Simulation summary

At the PBE+D3(BJ) level, GeSSe (space group P21/m) shows a formation energy from the elements of -0.26 eV/atom. According to DFT (PBE), GaW4S8 (space group F-43m) has a formation energy from the elements of -0.67 eV/atom. According to DFT-LDA, Li2ClI (space group R-3m) has a formation energy from the elements of -1.72 eV/atom. At the r2SCAN meta-GGA level, ZrHfPbBaO6 (space group Pmmm) (remark: doubtful: it includes the strain energy of another functional's geometry) shows a formation energy from the elements of -3.23 eV/atom.